Simulation summary

* Bi3CuO6 (space group P2/m), (10-1) surface: r2SCAN+U+rVV10 (remark: may be polar) surface energy per unit area 0.90 J/m²
* trigonal intermetallic NiCuAg₃ (space group No. 147): r²SCAN formation energy from the elements 0.02 eV atom⁻¹
* Sc(AsF6)F2 (space group P21/c): r2SCAN+rVV10 mass density 3.22 g/cm^3, energy relative to the most stable decomposition products -2 meV per atom, cohesive energy per atom 4.50 eV atom⁻¹
* WSi3 (space group Pmma): r²SCAN mass density 7.47 g/cm^3, energy relative to the most stable decomposition products 124 meV per atom, cohesive energy per atom 5.60 eV atom⁻¹, DOS at the Fermi level 0.13 per eV per atom